When adsorbed Ir cluster of size n = 5 on Ru(0001) (before reaction with the surface) is calculated with RPBE (remark: the same calculation in r2SCAN+rVV10 missed its lab check; a larger cell may hold a lower, longer shape), the energy of the heaped or upright form less the flat-lying form is 1.05 eV.